{"compound": "melt-quenched amorphous InGaZnO₄ (quench rate 3 K/ps)", "system": "24 Ga atoms, quenched sample no. 6, free of defects", "method": "r²SCAN", "remark": "not checked against measurements; a learned potential made the glass", "initial-state ΔBE(Ga 1s), avg. of the 18 atoms bonded to 4 O vs. avg. of all Ga [eV]": 0.04, "initial-state ΔBE(Ga 1s), avg. of the 5 atoms bonded to 5 O vs. avg. of all Ga [eV]": -0.16}
{"compound": "amorphous phase of In-Ga-Zn-O with 1:3:6 cation stoichiometry", "system": "21 Ga atoms, quenched sample no. 7, free of defects", "method": "r²SCAN", "remark": "not checked against measurements; a learned potential made the glass", "initial-state ΔBE(Ga 1s), avg. of the 20 atoms bonded to 4 O vs. avg. of all Ga [eV]": 0.01}
{"compound": "amorphous In-Ga-O with In:Ga = 3:1", "system": "18 Ga atoms, quenched sample no. 8, free of defects", "method": "r²SCAN", "remark": "not checked against measurements; a learned potential made the glass", "initial-state ΔBE(Ga 1s), avg. of the 8 atoms bonded to 4 O vs. avg. of all Ga [eV]": -0.01, "initial-state ΔBE(Ga 1s), avg. of the 9 atoms bonded to 5 O vs. avg. of all Ga [eV]": 0.03}